Br$_6$CdCrRb (space group P312, no. 149)
functional: HSE06
calculated E$_g$: 3.19 eV

Cl$_6$NaRu (space group R$\bar{3}$m, no. 166)
functional: HSE06
calculated E$_g$: 1.69 eV

InLu$_2$Pd$_2$ (space group P4/mbm, no. 127)
functional: r²SCAN
calculated E$_g$: 0.00 eV

Sn$_8$Sr$_4$Zn (space group Pmm2, no. 25)
functional: r²SCAN
calculated E$_g$: 0.00 eV

BrGdHN (space group P6$_3$mc, no. 186)
functional: HSE06
calculated E$_g$: 5.18 eV

F$_4$NiSr (space group Cmcm, no. 63)
functional: r²SCAN+U
calculated E$_g$: 5.27 eV

HMgPRa (space group P3m1, no. 156)
functional: HSE06
calculated E$_g$: 2.66 eV

Ce$_2$Na$_3$NpSe$_6$ (space group C2/m, no. 12)
functional: HSE06
calculated E$_g$: 1.93 eV

CaO$_5$Sr$_4$ (space group I4/m, no. 87)
functional: HSE06
calculated E$_g$: 4.88 eV

FeNiSb$_2$Ti$_2$ (space group R3m, no. 160)
functional: r²SCAN
calculated E$_g$: 1.09 eV

SrNdCuSe3 (space group Cmcm)
functional: r²SCAN+rVV10
remark: 4f levels left out
calculated E$_g$: 1.23 eV

BaHfSe$_3$ (space group C222$_1$, no. 20)
functional: HSE06
calculated E$_g$: 0.21 eV

MnTeCl6 (space group C2/m)
functional: HSE06
calculated E$_g$: 3.40 eV

HgNi$_2$S$_3$ (space group P$\bar{3}$m1, no. 164)
functional: HSE06
calculated E$_g$: 0.00 eV

Cl$_6$MgTlU (space group P$\bar{3}$1c, no. 163)
functional: r²SCAN+U
calculated E$_g$: 2.50 eV

Ba$_3$GaO$_9$Sn$_2$ (space group P$\bar{3}$m1, no. 164)
functional: HSE06
calculated E$_g$: 0.00 eV